CaIn2Te (space group I4/mmm) (wavelength: 633, thickness: 10) was studied in PBEsol, where its C* equals 15, its solar absorptance α<sub>s</sub> (flat surface) equals 37 %, its visible light transmittance of a film 10 nm thick equals 49 %, its width of the photon-energy range with indefinite permittivity equals 0.37 eV and its difference in reflectivity between polarization directions at a wavelength of 633 nm equals 34 points.

Mo<sub>3</sub>NiB<sub>3</sub> (space group #63) was studied in LDA, where its ρ equals 9.05 g/cm³ and its N(E<sub>F</sub>) equals 0.36 per eV per atom.

Within HSE06, KNa<sub>4</sub>H<sub>4</sub>F (space group #87) is found to have a calculated smallest direct band-gap energy E<sub>g</sub>,dir of 5.40 eV.

Within PBEsol, CaPt<sub>2</sub>Ga<sub>2</sub> (space group #139) (wavelength: 633, thickness: 10) is found to have a lowest plasma energy E<sub>p</sub> over electric-field directions of 4.91 eV, an intermediate-to-maximum principal plasma frequency ratio of 1, a reflectance R at λ = 633 nm of 73 %, a plasmonic quality factor −ε<sub>1</sub>/ε<sub>2</sub> at 633 nm of 1.26, a lightness L* of 83 and an a* of 6.

Within r2SCAN, NaCu<sub>2</sub>S<sub>2</sub> (space group #166) is found to have a ΔE<sub>f</sub> of -0.60 eV/atom.

Within r2SCAN, 1T-palladium ditelluride is found to have a ΔE<sub>f</sub> of -0.33 eV/atom. Experimentally, PdTe2 (P-3m1) has a formation enthalpy of -75.75 kJ/mol (298.15 K, solution calorimetry).

Within derived from G0W0 from r2SCAN, HfGeAs<sub>2</sub>Te<sub>6</sub> (space group #8) (gap: G0W0, wavelength: 1064, thickness: 500) is found to have a quasi-particle gap from single-shot GW of 0.56 eV.

Lu2ZrS4 (space group Cmmm) was studied in r2SCAN, where its total magnetic moment per atom equals 0.00 μB per atom.

Within PET-OMAD, Ta<sub>3</sub>Sb<sub>2</sub> (space group #166) is found to have a (∂P/∂T)_V at 300 K (MLIP) of 2.88 MPa/K.

ordered Na<sub>0.2</sub>Li<sub>0.8</sub> (space group #166) was studied in PBEsol, where its logarithmic average phonon frequency ω<sub>log</sub> equals 18.8 meV and its λ × mean-squared phonon energy equals 168 meV².

Within HSE06, KN3 (space group C2/m) is found to have a calculated band-gap energy of 5.29 eV.

Within r2SCAN, K<sub>3</sub>MgF<sub>5</sub> (space group #123) is found to have a total magnetic moment per atom of 0.00 μB per atom.

Nb3Ru (space group Fm-3m) was studied in r2SCAN, where its 300 K resistivity of 8-nm-wide square nanowires calculated with the r²SCAN functional equals 24.1 μΩ·cm.

Within r2SCAN, ramsdellite-type titanium(IV) oxide is found to have a ΔE<sub>f</sub> of -3.29 eV/atom. In experiments on TiO2 (phase not stated), the formation enthalpy is -939.7 kJ/mol (298.15 K).

Bi<sub>2</sub>In<sub>2</sub>Te<sub>3</sub>Se<sub>2</sub> (space group #166) was studied in optB86b-vdW, where its calculated band-gap energy equals 0.15 eV.

Within r2SCAN, Ba2Pd4Sb2Se (space group P-3m1) (anion: Se) is found to have a ΔE<sub>rxn</sub> for hydrolytic decomposition yielding H<sub>2</sub>Se of 0.12 eV per H₂O.

Within r2SCAN+rVV10, Li<sub>4</sub>InI<sub>5</sub> (space group #87) is found to have a hole effective mass in the heaviest direction of 4.20 m_e, a vertical energy spacing from the valence band edge to the next band below of 2.25 eV, a minimum interband spacing to the next-higher band over near-edge electron states of 0.27 eV, a closest approach in energy of the top valence band to the next lower band around the VBM of 2.08 eV and a limited conduction-band density-of-states mass of 1.16 m_e.

Within r2SCAN, MgZnB<sub>2</sub>O<sub>5</sub> (space group #2) is found to have a cell volume per atom of 9.5 Å^3/atom.

Bi5O4S2Cl3 (space group I4mm) was studied in r2SCAN+rVV10, where its cell volume per atom equals 19.9 Å^3/atom.

Within G0W0 from r2SCAN, Hg<sub>3</sub>Al<sub>2</sub>S<sub>2</sub>Br<sub>4</sub> (space group #2) (start: r²SCAN) is found to have a G0W0-corrected r2SCAN minimum direct band gap of 3.62 eV and a r2SCAN-based G0W0 direct–fundamental gap difference of 0.00 eV.

CaTe<sub>3</sub> (space group #229) was studied in r2SCAN, where its cell volume per atom equals 33.0 Å^3/atom.

LiBiS<sub>2</sub> (space group #227) was studied in HSE06, where its optical permittivity ε<sub>opt</sub> equals 8.44, its lowest optical phonon frequency ω<sub>opt</sub>(Γ) equals 35 cm⁻¹, its highest zone-centre vibrational frequency including the LO shift equals 310 cm⁻¹ and its mean infrared-active phonon frequency equals 39 cm⁻¹.

Within r2SCAN+U, LiCoO2 (space group Fd-3m) is found to have a ρ of 5.13 g/cm³ and an energy above the lowest-energy combination of other phases of -56 meV/atom. In experiments on LiCoO2 (layered, R-3m), the density is 5.1 g/cm³ (theoretical density).

Within r2SCAN, LiMgCdIn (space group #216) is found to have a width of the photon-energy range with indefinite permittivity of 0.00 eV, a C* of 2, a lightness L* of 92, an a* of -2, a yellowness (b*) of 0.00 and a lowest plasma energy E<sub>p</sub> over electric-field directions of 5.69 eV.